{"compound": "IrPt₂Cu₃", "space_group": "P3m1", "method": "SevenNet-0 (machine-learned potential)", "volume [Å³ per atom]": 13.9}